First-principles data

| formula | symmetry | case | theory | remark | result | expt. |
|---|---|---|---|---|---|---|
| Cs2TaSBr5 | I4mm | - | LDA | - | theoretical lowest direct band-gap energy E_dir 1.797 eV | - |
| LaMnTiGe2 | I-4m2 | - | LDA | - | elastic stiffness constant C13 84.42 GPa; elastic stiffness constant C33 179.2 GPa; elastic stiffness constant C44 67.46 GPa; largest local spin magnetic moment μ_spin 1.823 μ_B; magnetocrystalline anisotropy energy (positive for an easy axis) 0.025 meV per atom; MAE per unit volume (positive for easy-axis anisotropy) 0.219 MJ/m³ | - |
| FeRh4AuGa2 | P4/mmm | - | PBEsol | - | elastic stiffness constant C44 111.0 GPa; Hill-averaged Poisson ratio 0.376; longitudinal wave velocity of the polycrystalline aggregate 4.943 km/s; vt (polycrystal) 2.207 km/s; elastic Debye temperature θD 308.8 K | - |
| Ni2CoAl3 | P3m1 | - | mBEEF | - | formation energy -0.26 eV atom⁻¹ | - |
| Kr | Fm-3m | - | vdW-DF3-opt1 | - | theoretical VBM–CBM gap 7.05 eV | Kr (solid, Fm-3m): band gap = 11.6 eV (single crystal) |
| HfTa2S2Se4 | P3m1 | - | r²SCAN+D3(BJ) | - | lattice parameter a 3.471 Å; unit-cell parameter c 19.63 Å; mass density 7.465 g/cm3; avg. NN distance rNN 2.579 Å; distance from sulfur to the closest atom in its first coordination shell 2.540 Å; distance from sulfur to the furthest atom in its first coordination sphere 2.541 Å | - |
| karelianite (V2O3) | - | +1% biaxial strain in the (11-20) plane | r2SCAN | doubtful: two programs disagree under PBEsol | power reflection coefficient at 589 nm 12.64 %; refractive index at 589 nm 1.759; k (589 nm) 0.665; k (193 nm) 1.154 | - |
| WMoRu5Ag | Amm2 | +2.4% biaxial strain in the (001) plane | PET-MAD-S 1.6 (machine-learned potential) | - | cell volume per atom 14.7 Å³/atom | - |
| PdP2 | Pa-3 | - | PBEsol | - | cell volume per atom 15.4 Å³/atom | - |
| Ni2CuSn4 | R-3m | - | r²SCAN+rVV10 | - | cell volume per atom 18.4 Å³/atom | - |
| VIr4Pd3 | I4/mmm | - | PBEsol | - | near-Fermi-level density of states (DOS, window half-width ≈ 0.2 eV) 0.894 states/eV per atom; GH 147.2 GPa; VRH Young's modulus 378.3 GPa; elastic stiffness constant C11 453.6 GPa; elastic stiffness constant C12 226.3 GPa; elastic stiffness constant C13 216.0 GPa | - |
| LiTaSe2 | P63/mmc | on the lattice of LiTaS2 | r2SCAN | - | lowest zone-center optical phonon frequency (negative if imaginary) 55.95 cm-1 | - |
| NbW5Mo | Fmm2 | +2% biaxial strain in the (010) plane | r2SCAN | - | distance from tungsten to the furthest atom in its first coordination sphere 3.255 Å; εzz (z normal to the (010) plane) -1.632 % | - |
| Cs3Ag2I | P4/mmm | - | SCAN | doubtful: it includes the strain energy of another functional's geometry | formation energy -0.57 eV atom⁻¹ | - |
| Mg2HgO3 | P2/m | - | PBEsol | - | near-Fermi-level density of states (DOS, window half-width ≈ 0.4 eV) 0.144 states/eV per atom | - |
| SrSnZr2O6 | R3 | at 4 GPa | PBEsol | - | hole effective mass (harmonic mean over directions) 2.598 m0 | - |
| Ti4CoNi3 | Fmm2 | on the lattice of Mn4CoNi3 | PBEsol | - | theoretical VBM–CBM gap 0.00 eV | - |
| C6H2B2Cl2Se4 | P-1 | -1% biaxial strain in the (001) plane | DD-r²SCANH | - | theoretical lowest direct band-gap energy E_dir 5.050 eV | - |
| Pd2CuSn | P4/mmm | at 6 GPa | HSE06 | - | cell volume per atom 14.9 Å³/atom | - |
| Y4Zn4AlPb | P4/m | - | r2SCAN | - | cell volume per atom 22.4 Å³/atom | - |
| ordered ZrSSe0.5Te0.5 | P21/m | - | optB88-vdW | - | near-Fermi-level density of states (DOS, window half-width ≈ 0.4 eV) 0.199 states/eV per atom | - |
| ScGa2AlN4 | I-4 | - | PBEsol | - | lowest zone-center optical phonon frequency (negative if imaginary) 202.1 cm-1; one-third of the trace of the high-frequency dielectric tensor 5.965; mean long-wavelength refractive index 2.442; optical birefringence (extraordinary minus ordinary) 0.008 | - |
| AlOBr | Pmmn | - | r²SCAN+D3(BJ) | - | cell volume per atom 16.3 Å³/atom | - |
| Sr3Ga3Ge2TaO14 | P321 | +3% biaxial strain in the (0001) plane | HSE06 | - | εzz (z normal to the (0001) plane) -2.207 % | - |